When B5PAs2Sb2 [Imm2, #44] is calculated with DFT-r2SCAN, the harmonic mean of the directional hole effective masses is 0.222 m₀.